First-principles data

We ran r²SCAN with HSE06 band edges on S incorporated on the O sublattice in orthorhombic ZnSe2O5 (Pbcn, #60) (site 4c at 0 0.43 0.25, in equilibrium with the phases into which the crystal would decompose) (remark: further charges may be stable) and found that its formation energy ΔEf with the Fermi level at the center of the bandgap is 3.87 eV.
We ran r²SCAN+rVV10 on the (105) surface of BaMnSb2 (I4/mmm) (ending in half a plane of Sb over Mn) and found that its direction-averaged surface stress (tensile positive) is 0.4 N/m.